Calculated properties

Task: estimate the HSE06 result for BaBi₂O₄ (C2/m, monoclinic).
Answer: net magnetization 0.00 μB/atom

Task: estimate the r²SCAN result for SrAg2Au (I4/mmm).
Answer: net magnetization 0.00 μB/atom

Q: What does r²SCAN+rVV10 give for Hf₂CN (R3̄m, rhombohedral)?
A: The net magnetization is 0.00 μB/atom.

Q: What does r²SCAN give for Mg₈Pt₄B (Fd3̄m, cubic)?
A: The net magnetization is 0.00 μB/atom.

Q: What does r²SCAN give for LaMgGe₂ (I4₁/amd, tetragonal)?
A: The net magnetization is 0.00 μB/atom.

Task: estimate the HSE06 result for Y₂MoO₅ (Pnma, orthorhombic).
Answer: net magnetization 0.00 μB/atom

Task: estimate the r²SCAN result for La₂Al₇ (P3̄m1, trigonal).
Answer: net magnetization 0.00 μB/atom

Q: What does r²SCAN give for MoSi2-type Ti₂Zn?
A: The net magnetization is 0.00 μB/atom.

Q: What does r²SCAN give for ZrTiAg (I4mm, tetragonal)?
A: The net magnetization is 0.00 μB/atom.

Q: What does r²SCAN+rVV10 give for RbBa₂Sb₅ (Cmc2₁, orthorhombic)?
A: The net magnetization is 0.00 μB/atom.

Q: What does r²SCAN give for Ca₃GaO (Pm3̄m, cubic)?
A: The net magnetization is 0.00 μB/atom.

Q: What does r²SCANh give for ordered BeSnSb₀.₁₂₅As₁.₅P₀.₃₇₅ (C2, monoclinic)?
A: The net magnetization is 0.00 μB/atom.

Task: estimate the r²SCAN result for Pd₅Hg₃ (Cmmm, orthorhombic).
Answer: net magnetization 0.00 μB/atom

Q: What does r²SCAN give for Ti3Tc2Al (P4/mmm)?
A: The net magnetization is 0.00 μB/atom.

Task: estimate the r²SCAN result for Mg₁₄AlSn (P6̄m2, hexagonal).
Answer: net magnetization 0.00 μB/atom

Task: estimate the r²SCAN result for RbInMo₂O₈ (P3̄m1, trigonal).
Answer: net magnetization 0.00 μB/atom

Q: What does r²SCAN+rVV10 give for CaSc₂O₄ (Fd3̄m, cubic)?
A: The net magnetization is 0.00 μB/atom.

Q: What does r²SCAN give for K₂Mg₂O₃ (P2₁/c, monoclinic)?
A: The net magnetization is 0.00 μB/atom.

Q: What does HSE06+D3 give for In(CH₂N₂)(CH₃PO₃N₂)(CH₅PO₃N₂)₂(OH)·2H₂O (P1, triclinic)?
A: The net magnetization is 0.00 μB/atom.

Task: estimate the r²SCANh result for ScAsTe (P4/nmm, tetragonal).
Answer: net magnetization 0.00 μB/atom

Task: estimate the r²SCAN result for Hf₇Re(P₂O₇)₈ (P1, triclinic) (remark: the magnetic order is undecided).
Answer: net magnetization 0.04 μB/atom

Task: estimate the r²SCAN result for TmWC₂ (Pnma, orthorhombic) (remark: 4f moments left out).
Answer: net magnetization 0.00 μB/atom

Task: estimate the r²SCANh result for Ti4Al3C6 (P63/mmc).
Answer: net magnetization 0.00 μB/atom

Q: What does r²SCAN give for CaCu₄Al₆ (P6̄m2, hexagonal)?
A: The net magnetization is 0.00 μB/atom.